Calculated properties

* Cu2Al2TeS3 [C2], H_i center: r²SCAN with HSE06 band edges unpaired electron count at charge +1 0.00, unpaired electron count at charge 0 1, unpaired electron count at charge -1 0.00
* Sr2Si2Se5 [P2_1/c], N_Se center, Wyck. 4e, frac. coords [0.09, 0.08, 0.94]: r²SCAN+rVV10 with HSE06 band edges (remark: further charges may be stable) unpaired electron count at charge 0 1, unpaired electron count at charge -1 0.00
* BaGe2O5 [Cmce], V_O center, Wyck. 8e, frac. coords [0.25, 0.25, 0.25]: r²SCAN with HSE06 band edges unpaired electron count at charge +2 0.00, unpaired electron count at charge +1 1, unpaired electron count at charge 0 0.00
* TiSnO3 [P2_1/m], Al_Ti center: r²SCAN+rVV10 with HSE06 band edges unpaired electron count at charge +1 0.00, unpaired electron count at charge 0 1, unpaired electron count at charge -1 0.00